Computed values

When YRhSb [P-62m] is calculated with r²SCAN, the mean Bader charge (Y) is 1.70 e, the mean Bader charge (Rh) is -1.24 e and the mean Bader charge (Sb) is -0.46 e.
We ran r2SCAN+rVV10 on KNaPaI₆ [P-31c, No. 163] and found that its quadrupole coupling size (Na) is 0.052 MHz, its highest NQR line (Na) is 0.026 MHz, its field gradient Vzz (I) is 12.6 ×10²¹ V/m², its field gradient's asymmetry (I) is 0.54, its quadrupole coupling size (I) is 209 MHz and its highest NQR line (I) is 59.7 MHz.
When FeB2O4 [P-1] is calculated with r2SCAN+U, the mean Bader basin volume (Fe) is 9.4 Å³, the mean Bader basin volume (B) is 1.2 Å³ and the mean Bader basin volume (O) is 11.2 Å³.
We ran r2SCAN+rVV10 on NiZr₂Te₄ [Cm, No. 8] and found that its colour CIELAB (L*) is 70, its colour CIELAB (a*) is -1, its colour CIELAB (b*) is -1 and its colour CIELAB (C*) is 1.
When CaScAu₄ [P4/mmm, No. 123] is calculated with r²SCAN, the bulk modulus is 98 GPa.
When SrAu₂SnGe [P4/nmm, No. 129] is calculated with r²SCAN, the bulk modulus is 75 GPa.
When BiMn2O6 [P-31m] is calculated with r2SCAN+U, the Curie Weiss temperature is 68 K.
When Ca₂PtZn [P4/mmm, No. 123] is calculated with r²SCAN, the field gradient Vzz (Ca) is 0.45 ×10²¹ V/m², the field gradient's asymmetry (Ca) is 0.02, the quadrupole coupling size (Ca) is 0.441 MHz, the highest NQR line (Ca) is 0.095 MHz, the field gradient Vzz (Zn) is 1.57 ×10²¹ V/m² and the field gradient's asymmetry (Zn) is 0.00.